Computed values

| crystal | system | functional | remark | result |
|---|---|---|---|---|
| tetragonal (P42/nmc) phase of Hf0.5Zr0.5O2 doped with Er on 6.25% of cation sites, with 1.56% of the O sites vacant for charge compensation | Hf15Zr15Er2O63 SQS supercell, one configuration, matched to the polar phase's (001) plane at +2% biaxial strain, own lowest-energy orientation | r2SCAN+rVV10 | the tetragonal cell is distorted, and is tetragonal only on average | average Bader charge of Er 2.21 e; average Bader charge of Hf 2.71 e; average Bader charge of Zr 2.68 e; average Bader charge of O -1.35 e |
| Er-doped monoclinic HfO2 (P21/c) with Er on 6.25% of cation sites and charge-compensating vacancies on 1.56% of O sites | Hf30Er2O63 SQS supercell, one configuration, matched to the polar phase's (111) plane at -2% biaxial strain, own lowest-energy orientation | r2SCAN+rVV10 | the monoclinic phase is strongly distorted | average Bader charge of Er 2.22 e; average Bader charge of Hf 2.72 e; average Bader charge of O -1.37 e |
| tetragonal (P42/nmc) phase of ZrO2 doped with Er on 6.25% of cation sites, with 1.56% of the O sites vacant for charge compensation | Zr30Er2O63 SQS supercell, one configuration, matched to the polar phase's (111) plane at -2% biaxial strain, own lowest-energy orientation | r2SCAN+rVV10 | - | average Bader charge of Er 2.23 e; average Bader charge of Zr 2.69 e; average Bader charge of O -1.35 e |
| non-polar orthorhombic (Pbcn) HfO2 with Er on 6.25% of the cation sites and compensating vacancies on 1.56% of the O sites | stress-free, one quasi-random Hf30Er2O63 cell | r2SCAN+rVV10 | - | average Bader charge of Er 2.21 e; average Bader charge of Hf 2.73 e; average Bader charge of O -1.37 e |